Computed values

When Mo(NtBu)2(NMe2)2 adsorbed on dried amorphous SiO2, with strained, exposed Si and 1.4 free OH per nm² (molecularly adsorbed at 0.34 per nm²) is calculated with r²SCAN+rVV10 (remark: one small patch, and a learned potential made the glass; the surface is metastable, as it has a lower form), the surface distortion energy is 2.87 eV, the deformation energy of the adsorbate is 1.64 eV, the interaction energy of the strained adsorbate and surface in the distortion/interaction analysis is -7.86 eV and the nonlocal vdW term of the adsorption energy is -0.79 eV.
When SiH3(NMe2) adsorbed on bare monoclinic HfO2(-111) (molecularly adsorbed at 0.76 per nm²) is calculated with r²SCAN+rVV10, the surface distortion energy is 1.71 eV, the deformation energy of the adsorbate is 2.52 eV, the interaction energy of the strained adsorbate and surface in the distortion/interaction analysis is -6.10 eV and the nonlocal vdW term of the adsorption energy is -0.54 eV.
We ran r²SCAN+rVV10 on butanal adsorbed on amorphous Al2O3 with 7.2 OH per nm² (coverage 0.90 per nm², intact) (remark: one small patch, and a learned potential made the glass; the surface is metastable, as it has a lower form) and found that its surface distortion energy is 0.41 eV, its deformation energy of the adsorbate is 0.06 eV, its interaction energy of the strained adsorbate and surface in the distortion/interaction analysis is -1.68 eV and its nonlocal vdW term of the adsorption energy is -0.30 eV.